PBEsol+DMFT predicts that Pd₂Co₃Fe (space group P3̄m1) has a largest screened d-shell local moment in the paramagnetic phase of 2.226 μB and an instantaneous d-shell moment (maximum over sites) of 2.607 μB. r²SCAN-L gives neutral Va_Ca in Al₃Cu₇Ca₂ (space group P2/m) (24-atom cell, chemical potentials of the pure elements) (remark: doubtful: it includes the strain energy of another functional's geometry) a formation energy of 2.82 eV. LMBJ gives Mg6Zn2SeS5Te2 (space group Fmm2) a harmonic mean of the directional hole effective masses of 0.716 m₀. HISS+SOC predicts that AlGa₃Sc₂N₆(100) surface (space group C2/m) (9.1 Å thick) has a calculated E_g^dir of 2.788 eV. r2SCAN meta-GGA predicts that Al₈IrCu₇O₁₆ (space group C2/m) (two dopants in close proximity) (remark: doubtful) has a net spin magnetic moment per cell of 2 μB and a maximum local spin moment of 0.644 μB. DFT-LDA gives the (010) surface of TiSi (space group Cmcm) (4.7 Å film) a work function φ of 3.92 eV. PBEsol+SOC predicts that a (0001) film of CoNi2 (about 12 Å thick ({111} on the underlying cubic axes), with Fe for the outermost Ni) has a net magnetic moment μ of 1.55 Bohr magnetons per atom. PET-OMat-S (machine-learned potential) predicts that PtNiTa₂Si₂ (space group P4̄m2) (remark: doubtful: the cell and its end members may not have kept one structure) has a ΔH_mix relative to TaPtSi (F4̄3m) and TaNiSi (F4̄3m) of -7.532 meV/atom. DFT-LDA gives MgSO₄(100) surface (space group I4̄) (10.4 Å thick) a CBM depth below vacuum of 3.48 eV. HSE06 hybrid DFT gives Ag2BiO3 (space group Pnn2) (remark: doubtful: it includes the strain energy of another functional's geometry) a formation enthalpy of -0.48 eV per atom. r2SCAN meta-GGA gives ScSrAs(101) surface (space group P4/nmm) (11.6 Å thick) a γ_surf of 0.74 J/m2. DFT (PBEsol) gives a (112̄0)-oriented film of Hf₂YN₃ (≈10-Å-thick layer, indices in the ordered crystal's lattice basis) a calculated band gap of 0.00 eV. HISS predicts that the (110) surface of Ti3Cu2Al4 (space group C2/m) (11.2 Å film) (remark: doubtful: it includes the strain energy of another functional's geometry) has a γ_surf of 2.07 J/m2. SCAN+rVV10 gives CuNiZrSi₂ (space group I4̄m2) (remark: doubtful: it includes the strain energy of another functional's geometry) a formation enthalpy of -0.72 eV per atom. HSE12s predicts that the (001) surface of TiNb2Ru6Al3 (space group Immm) (19.4 Å film) has a work function φ of 4.52 eV. HSE06 hybrid DFT predicts that Pt₂GeBi (space group Pbcm) has a density of electronic states g(E) within roughly 0.4 eV on either side of the Fermi level of 0.367 states/eV per atom.